First-principles data

- InGaAl4P4As2 (C2): SCAN hole effective mass (harmonic mean over directions) 0.286 m_e
- HfZrBr8 (P2), S substitutional on Br (site 2 of 4), 1 in every 32 substituted: PBE0@PBE computed HOMO-LUMO energy gap ΔEHL 2.313 eV, total spin moment per cell 1 μB, maximum local spin moment 0.402 μB
- MnBi, (10-10) film, about 11 Å thick: WC work function φ 4.35 eV
- scandium phosphate (ScPO4) (I-4), (100) face, 14.3 Å thick: PBEsol ionization potential (IP) 6.86 eV
- PbCdTe2 (10-10) (R-3m), 7.8 Å thick: PBEsol conduction band minimum below the vacuum level 4.14 eV
- TaMoN2 (P-3m1), neutral antisite Ta on the Mo sublattice, supercell size: 36 atoms: LDA average DOS within approximately ±0.4 eV of the Fermi level 0.350 states/eV per atom
- A7 antimony (0001), 14.7 Å thick: PET-MAD-S 1.6 (machine-learned potential) surface energy per unit area 0.19 J/m2
- Sc2InCu3O6 (C2/m): r²SCAN ΔH_mix relative to ScCuO2 (R-3m) and InCuO2 (R-3m) 19.68 meV atom⁻¹
- Al4AsP3 (Cm): r²SCAN (remark: doubtful: it includes the strain energy of another functional's geometry) enthalpy of formation -0.71 eV per atom
- ZrO2 (Pca21), (010) surface, 15.2 Å film: SevenNet-l3i5+D3(BJ) (machine-learned potential) surface energy per unit area 1.96 J/m2 [measured: ZrO2 (monoclinic, P21/c): mean surface energy 1.9 J/m² (surface enthalpy, derived from calorimetric data)]
- Au4Pb2As3Sb (Cm): TPSS average DOS within approximately ±0.4 eV of the Fermi level 0.380 states/eV per atom
- WVO4 (010) (Cmmm), 10.3 Å thick: PBE average DOS within approximately ±0.2 eV of the Fermi level 0.506 states/eV per atom, spin polarization around the Fermi energy 45.78 %, maximum local spin moment 1.823 μB